First-principles data

With DFT (PBEsol), we obtain for Sn3Ge2Si in P3m1 (remark: without LO-TO splitting) a highest zone-center phonon frequency of 322 cm-1. Calculations on a neutral Se vacancy (next to 3 Sb) in BiSbSe3 in R3m (35-atom cell, from the pure elements) with SevenNet-0+D3(BJ) (machine-learned potential) yield a formation energy of 1.25 eV.